Relaxed structures from a DFT study of the gas-phase protolysis Al(CH3)3 + CH3SH → Al(CH3S)(CH3)2 + CH4

They can include metastable forms and fragments. Learned potentials proposed many of the starting structures.

The reactants' complex (1 Al, 4 C, 13 H and 1 S atoms, singlet), relaxed in ωB97X-D3(BJ):
19
pbc="F F F"
Al -0.71 0.108 -0.316
C 0.01 1.945 -0.408
H 0.628 2.115 -1.308
H -0.823 2.67 -0.466
H 0.611 2.242 0.469
C -1.517 -0.63 -1.954
H -1.696 -1.717 -1.887
H -0.898 -0.451 -2.851
H -2.497 -0.16 -2.155
C -1.355 -0.538 1.435
H -0.768 -0.155 2.287
H -2.396 -0.207 1.604
H -1.368 -1.641 1.505
C 2.208 -0.572 1.168
H 1.689 -1.072 1.996
H 3.273 -0.836 1.191
H 2.067 0.511 1.258
S 1.44 -1.19 -0.343
H 2.101 -0.423 -1.225
